{"formula": "aminated monoclinic HfO2(001), with 3.8 bridging NH2 and 3.8 bridging OH per nm²", "case": "etch step *Hf + *OH + HF(g) + H2O(g) → *Hf-F + H2O(g) + H2O(g) (HF turning OH into H2O, with H2O as the proton's relay), 1.06 nm² cell", "xc": "RPBE//r2SCAN+rVV10", "remark": "not checked against measurements; a barrierless path may exist; other bonds change too; the path doesn't form the gaseous product; the surface is metastable, as it has a lower form", "energy barrier of the back reaction from the adsorbed products [eV]": 0.87}
{"formula": "near-interface Ge dangling bond with two Si and one Ge back-bonds at SiO2 on strain-relaxed Si0.25Ge0.75(001)", "case": "0.9 Å into the Si0.25Ge0.75 from interface 1, total charge 0, reaction: Ge-H + H′2 → Ge-H′ + HH′", "xc": "RPBE", "remark": "one path at one site in one model; the products have a lower arrangement; the same calculation in HSE06 missed its lab check", "reverse reaction barrier [eV]": 2.12, "EFS − EIS [eV]": 0.83}
{"formula": "Si dangling bond back-bonded to two Si and one O near the HfSiO4/Si(001) interface", "case": "0.6 Å into the Si from interface 2, the lower (001) face of Si against HfSiO4, total charge 0, reaction: Si• + H2S → Si-SH + H", "xc": "r²SCAN", "remark": "one path at one site in one model; the bonds that change differ from those named; the released atom ends up bonded, not free; not checked against measurements", "reverse reaction barrier [eV]": 0.88}
{"formula": "clean GaSb(110)", "case": "etch step *SbH2 + *SbH → *Sb + SbH3(g) (SbH3 forming from SbH2 and a neighbouring SbH; once the site has reacted with 3 HBr), periodic slab with a lateral area of 1.58 nm²", "xc": "r2SCAN+rVV10", "remark": "not checked against measurements; other bonds change too; the initial surface may have a lower form; the path doesn't form the gaseous product", "energy barrier for the back reaction from the adsorbed product complex [eV]": 0.34}